First-principles data

When the reaction [CH3S]* + HfCl4 → Cl* + [CH3S]HfCl3 at a full inhibitor layer of methanethiol (bound by MeSH + OH* → CH3S* + H2O; 3.3 per nm²), less one molecule per cell, on a-HfO2 slab with 6.7 surface OH per nm² (lateral cell area 1.19 nm², under 10 Pa of gas) is calculated with transition-state theory on optB88-vdW//r2SCAN+rVV10 (remark: not checked against measurements; from a constrained structure, not a true saddle; in the adsorbed product the ligand only bridges to the surface; one patch of a glass that a learned potential made; the true top may be higher; with estimated vibrations), the log10 of the net rate per site in s⁻¹, ignoring competing reactions (150 °C) is -0.7, the log10 of the net rate per site in s⁻¹, ignoring competing reactions (250 °C) is 3.0 and the log10 of the net rate per site in s⁻¹, ignoring competing reactions (350 °C) is 3.9.